{"formula": "trigonal GaNTiV", "sg": "P-3m1", "xc": "r2SCAN meta-GGA", "elastic shear modulus [GPa]": 122, "Young modulus [GPa]": 299}
{"formula": "cubic Al2Ca3O12Si3", "sg": "Ia-3d", "case": "(110) facet", "xc": "r2SCAN meta-GGA", "γ_surf [J m⁻²]": 1.57}
{"formula": "orthorhombic GeHgS", "sg": "Pmmn", "case": "(001) facet", "xc": "r2SCAN+rVV10", "remark": "perhaps lowered by a distortion", "γ_surf [J m⁻²]": 0.31}
{"formula": "monoclinic Mn5O12V4", "sg": "C2/c", "xc": "r2SCAN+U", "elastic shear modulus [GPa]": 56, "Young modulus [GPa]": 151}
{"formula": "orthorhombic AlZr5", "sg": "Cmmm", "xc": "linear response in r2SCAN", "EPC constant λ calculated with r2SCAN": 1.01}
{"formula": "fersmite (calcium metaniobate)", "xc": "r2SCAN with the gap of HSE06, with independent particles", "532 nm k value of the film": 0.00, "refractive index n of the film at 532 nm": 2.16}
{"formula": "tetragonal FeO6SbV", "sg": "P42nm", "xc": "r2SCAN+U+rVV10", "elastic shear modulus [GPa]": 114, "Young modulus [GPa]": 294}
{"formula": "MnGa2O4", "sg": "Imma", "xc": "r2SCAN meta-GGA", "elastic shear modulus [GPa]": 79, "Young modulus [GPa]": 209}
{"formula": "monoclinic AlBa2", "sg": "C2/m", "xc": "optB86b-vdW", "mean atomic volume [Å³ per atom]": 45.3}
{"formula": "rhombohedral CaPbTe2", "sg": "R-3m", "case": "temperature: 300", "xc": "r2SCAN meta-GGA", "κL,c(300 K) from DFT (r2SCAN) + phonon BTE [W/m·K]": 1.40}
{"formula": "YZrN", "sg": "P-6m2", "xc": "r2SCAN, from the optical spectrum", "conduction-electron plasma energy [eV]": 2.32}
{"formula": "hexagonal GeN2Ti3", "sg": "P63/mmc", "case": "(20-21) facet", "xc": "r2SCAN meta-GGA", "γ_surf [J m⁻²]": 1.68}
{"formula": "Sb2TeCl", "sg": "R-3m", "xc": "HSE06 hybrid DFT", "remark": "without spin-orbit coupling", "theoretical E_gap [eV]": 0.15}
{"formula": "tetragonal AgAlHg2S4", "sg": "I-42m", "xc": "HSE06 hybrid DFT", "electron Fermi-surface complexity factor calculated with the HSE06 hybrid functional": 0.9, "HSE06 electron effective mass along the lightest direction [m₀]": 0.17, "HSE06 conduction-band effective mass in the heavy-mass direction [m₀]": 0.18, "minimum vertical separation between the two lowest conduction bands near the CBM (HSE06) [eV]": 2.75, "assured Fermi surface complexity factor for electrons from HSE06": 0.9, "assured m*_DOS,e (HSE06) [m₀]": 0.17}
{"formula": "hexagonal BrC2Th3", "sg": "P63/mmc", "xc": "r2SCAN meta-GGA", "formation energy per atom [eV per atom]": -0.81}
{"formula": "tetragonal Co3Fe13", "sg": "P4/mmm", "case": "(001) facet", "xc": "r2SCAN meta-GGA", "γ_surf [J m⁻²]": 2.64}